Simulation summary

When an O atom (bonded to 1 In and 2 Ga; 2.98 Å from the defect) at an O vacancy (charge +2; the missing O was bonded to 1 In, 1 Ga and 2 Zn; nearest metals Zn at 2.1 Å, In at 2.2 Å, Zn at 2.3 Å, Ga at 2.6 Å and Ga at 3.6 Å) in a-InGaZnO$_{4}$ model prepared by cooling at 3 K/ps is calculated with LAK on r2SCAN geometries (remark: such values missed their lab check; a learned potential made the glass; includes a lasting rearrangement of the glass), the ¹⁷O NMR quadrupolar coupling parameter C_Q is 5.49 MHz.